Calculated properties

formula, symmetry, system, functional, result
CaSc4Si3O13, #173, "temperature: 300, mass of: Sc, mass: 138.9", "Boltzmann equation in r2SCAN, with Sc's mass set to 138.9", "relative coherence contribution to the lattice thermal conductivity at 300 K (BTE, r2SCAN, one element's mass changed) 18.48 %; 4-phonon to total scattering rate ratio τ_4ph⁻¹/τ_tot⁻¹ for heat-carrying modes with one element's mass rescaled (phonon BTE, r2SCAN, 300 K) 6.0 %; phonon mean free path at 50% cumulative lattice thermal conductivity at 300 K (BTE, r2SCAN, one element's mass changed) 49.3 nm; a-axis lattice thermal conductivity κ_lat at 300 K with mass substitution on one element (r2SCAN, phonon BTE) 2.49 W/m·K; r2SCAN lattice thermal conductivity κ_lat in the b direction at 300 K from the Boltzmann transport equation with one element's mass altered 2.49 W/m·K; r²SCAN Boltzmann transport lattice thermal conductivity κ_lat along c at 300 K with an artificial mass for one element 3.86 W/m·K"
GeAs4Te7, #164, -, r2SCAN+D4, bulk elastic modulus 35 GPa
ZnBeTe2, I-42d, -, "an independent-particle absorption spectrum (r2SCAN, shifted to HSE06's gap)", theoretical optical absorption edge minus bandgap 0.90 eV; birefringence at 589 nm 0.042; refractive index at a wavelength of 589 nm 2.88
CuB4O7, Cmcm, -, r2SCAN+U, mean atomic volume 7.5 Å³/atom
RuSn, #198, -, r²SCAN, "r2SCAN Boltzmann-transport lattice thermal conductivity κl along the best-conducting direction at 300 K 5.02 W/m·K; κL/κL,bulk for a grain size of 50 nm (r2SCAN, 300 K) 63.2 %"
YAu2Zn9, #141, -, r²SCAN, G 46 GPa; Young's modulus 120 GPa
Y2ReC2 (010) surface, #62, -, r²SCAN, surface energy σ 1.48 J m-2
CaCdSn, #189, -, r²SCAN, G 31 GPa; Young's modulus 76 GPa